Calculated properties

We ran DFT (r2SCAN) on Ge_Si (next to 2 Hf, 6 Si, 1 Ti and 3 W) in HfW2TiSi4 [Pmm2] (25% Ge doping) (remark: doubtful: the cells may differ in a second way, such as a distortion that only some of them made, so their differences needn't come from the stated change) and found that its lattice constant a is 3.047 Å, its lattice constant b is 7.858 Å, its lattice constant c is 5.274 Å, its mean distance from the doped site to its 12 nearest neighbours is 2.872 Å and its change in volume per atom is 1.617 %.
We ran DFT (r2SCAN) on MoNbC2 [P-3m1] and found that its lattice constant a is 3.016 Å and its lattice constant c is 5.665 Å.
We ran DFT (PBE) on S_N in Ga2NP [P3m1] (doped with 25% sulfur and biaxially strained by -2% in the (0001) plane) and found that its lattice constant a is 3.484 Å, its lattice constant c is 6.129 Å, its mean distance from the doped site to its 4 nearest neighbours is 2.397 Å and its change in volume per atom is 2.929 %.
When Se substituting for Br in K2PtBr4 [P4/mmm] (under +2.4% of biaxial strain in the (001) plane (on the ordered crystal's own axes), 25% Se) is calculated with DFT (PBE), the lattice constant a is 7.679 Å, the lattice constant c is 4.148 Å, the mean distance from the doped site to its nearest neighbour is 2.358 Å and the change in volume per atom is -5.757 %.
When Mn_Ti in Al9NbTi2 [C2/m] (1 in every 6 substituted) is calculated with DFT (PBEsol), the lattice constant a is 9.319 Å, the lattice constant b is 3.808 Å, the lattice constant c is 11.43 Å, the mean distance from the doped site to its 12 nearest neighbours is 2.774 Å and the change in volume per atom is -1.111 %.
As measured, Ag2O (Pn-3m) has a = 4.73 Å (cuprite type) and a density of 7.1 g/cm³ (293 to 298 K). When cubic Ag2O [Pn-3m] is calculated with DFT (PBEsol), the lattice constant a is 4.702 Å, the density is 7.402 g/cm³, the mean distance to the nearest neighbour is 2.036 Å and the shortest distance between two atoms is 2.036 Å.
We ran DFT (PBE) on Zn_Al in GaAlYLaO6 [R3] (1 in every 4 substituted) and found that its lattice constant a is 5.493 Å, its lattice constant c is 13.31 Å, its mean distance from the doped site to its 6 nearest neighbours is 2.052 Å and its change in volume per atom is 2.006 %.
We ran DFT (r2SCAN) on Zn5STe4 [R3m] and found that its lattice constant a is 4.232 Å and its lattice constant c is 51.66 Å.
When Hg_Cu (site 1 of 2) in famatinite-type Cu3AsSe4 (1 in every 12 substituted) is calculated with DFT (PBEsol), the lattice constant a is 5.589 Å, the lattice constant c is 11.08 Å, the mean distance from the doped site to its 4 nearest neighbours is 2.624 Å and the change in volume per atom is 2.701 %.
We ran DFT (PBEsol) on PtIrSi2 [P21/m] and found that its lattice constant a is 5.419 Å, its lattice constant b is 3.548 Å, its lattice constant c is 6.031 Å, its density is 12.70 g/cm³, its mean distance to the nearest neighbour is 2.405 Å and its β of the conventional cell is 90.65 °.
We ran r2SCAN+rVV10 on N_S (site 2 of 2) in Ge4S2SeTe [Pm] (25% N doping) and found that its lattice constant a is 4.760 Å, its lattice constant b is 3.678 Å, its lattice constant c is 10.41 Å, its mean distance from the doped site to its 3 nearest neighbours is 1.919 Å and its change in volume per atom is -4.113 %.
We ran r2SCAN+D3(BJ) on Sb substituting for Mo in 2H-MoSe2 [P63/mmc] (1 in 8) and found that its lattice constant a is 3.391 Å, its lattice constant c is 12.84 Å, its mean distance from the doped site to its 6 nearest neighbours is 2.667 Å and its change in volume per atom is 4.128 %.
When Bi2Se3 (R-3m) is measured, a = 4.138 Å. When rhombohedral Bi2Se3 [R-3m] is calculated with PBE+D3(BJ), the lattice constant a is 4.142 Å and the lattice constant c is 28.38 Å.
We ran DFT (r2SCAN) on Ga substituting for Sn in Cu2ZnSnS4 [I-4] (1 in 4) and found that its lattice constant a is 5.370 Å, its lattice constant c is 10.80 Å, its mean distance from the doped site to its 4 nearest neighbours is 2.303 Å and its change in volume per atom is -1.755 %.
Experiment gives BiI3 (R-3) a = 7.5 Å and a density of 5.88 g/cm³ (290.65 K). When rhombohedral bismuth(III) iodide is calculated with PBE+D3(BJ), the lattice constant a is 7.528 Å, the lattice constant c is 20.64 Å, the density is 5.799 g/cm³, the mean distance to the nearest neighbour is 3.089 Å and the mean distance from Bi to its 6 nearest neighbours is 3.096 Å.
We ran DFT (PBE) on C_N in GaInNAs [R3m] (1 in every 7 substituted) and found that its lattice constant a is 3.789 Å, its lattice constant c is 19.00 Å, its mean distance from the doped site to its nearest neighbour is 1.971 Å and its change in volume per atom is 0.054 %.